According to r²SCAN, La3Zn4Sn2 (C2/m) has an imaginary part of the interband dielectric function at 0.5 eV of 36, an imaginary part of the interband dielectric function at 0.75 eV of 31, an imaginary part of the interband dielectric function at 1 eV of 27, an imaginary part of the interband dielectric function at 1.25 eV of 27, an imaginary part of the interband dielectric function at 1.5 eV of 22 and an imaginary part of the interband dielectric function at 2 eV of 19.
At the r2SCAN+rVV10 level, SnGeSe2 (P21/m) shows an imaginary part of the interband dielectric function at 3 eV of 23 and an imaginary part of the interband dielectric function at 5 eV of 4.4.
According to r²SCAN, Th2In (I4/mcm, no. 140) has an imaginary part of the interband dielectric function at 0.5 eV of 112, an imaginary part of the interband dielectric function at 0.75 eV of 74, an imaginary part of the interband dielectric function at 1 eV of 61, an imaginary part of the interband dielectric function at 1.25 eV of 45, an imaginary part of the interband dielectric function at 1.5 eV of 34 and an imaginary part of the interband dielectric function at 2 eV of 26.
At the r²SCAN level, Rh8AuB5 (C2/m, no. 12) shows an imaginary part of the interband dielectric function at 3 eV of 10 and an imaginary part of the interband dielectric function at 5 eV of 9.6.
According to r²SCAN, YCuZnAl (F-43m) has an imaginary part of the interband dielectric function at 0.5 eV of 0.96, an imaginary part of the interband dielectric function at 0.75 eV of 4.0, an imaginary part of the interband dielectric function at 1 eV of 6.0, an imaginary part of the interband dielectric function at 1.25 eV of 9.1, an imaginary part of the interband dielectric function at 1.5 eV of 16 and an imaginary part of the interband dielectric function at 2 eV of 30.
At the r²SCAN level, Sr2CaMg3 (P4/mmm, no. 123) shows an imaginary part of the interband dielectric function at 3 eV of 4.6 and an imaginary part of the interband dielectric function at 5 eV of 1.6.
According to r²SCAN, EuMgCdAs2 (P3m1, no. 156) has an imaginary part of the interband dielectric function at 3 eV of 11 and an imaginary part of the interband dielectric function at 5 eV of 12.
According to r²SCAN, Pd4AuSe8 (F-43m, no. 216) has an imaginary part of the interband dielectric function at 0.5 eV of 5.5, an imaginary part of the interband dielectric function at 0.75 eV of 12, an imaginary part of the interband dielectric function at 1 eV of 27, an imaginary part of the interband dielectric function at 1.25 eV of 19, an imaginary part of the interband dielectric function at 1.5 eV of 21 and an imaginary part of the interband dielectric function at 2 eV of 21.
According to r²SCAN, Ag5ZnAl6 (C2/m) has an imaginary part of the interband dielectric function at 0.5 eV of 115, an imaginary part of the interband dielectric function at 0.75 eV of 51, an imaginary part of the interband dielectric function at 1 eV of 35, an imaginary part of the interband dielectric function at 1.25 eV of 26, an imaginary part of the interband dielectric function at 1.5 eV of 22 and an imaginary part of the interband dielectric function at 2 eV of 18.
At the r²SCAN level, CaAuIn4 (Pmma, no. 51) shows an imaginary part of the interband dielectric function at 3 eV of 10 and an imaginary part of the interband dielectric function at 5 eV of 3.0.
According to r²SCAN, Sc6SbSe5 (C2/m) has an imaginary part of the interband dielectric function at 0.5 eV of 51, an imaginary part of the interband dielectric function at 0.75 eV of 13, an imaginary part of the interband dielectric function at 1 eV of 6.1, an imaginary part of the interband dielectric function at 1.25 eV of 4.2, an imaginary part of the interband dielectric function at 1.5 eV of 3.6 and an imaginary part of the interband dielectric function at 2 eV of 2.6.
At the r²SCAN level, Ba2MgZn3Ga4 (P-4m2) shows an imaginary part of the interband dielectric function at 0.5 eV of 40, an imaginary part of the interband dielectric function at 0.75 eV of 27, an imaginary part of the interband dielectric function at 1 eV of 27, an imaginary part of the interband dielectric function at 1.25 eV of 21, an imaginary part of the interband dielectric function at 1.5 eV of 17 and an imaginary part of the interband dielectric function at 2 eV of 15.